perovskite BaTiO3 with 1 Ca for Ba and 1 Zr for Ti in 8 formula units, one quasi-random cell, stress-free | DFT-LDA (remark: not checked against measurements) | formation energy relative to 0.875 perovskite BaTiO3 + 0.125 perovskite CaZrO3 70.3 meV per formula unit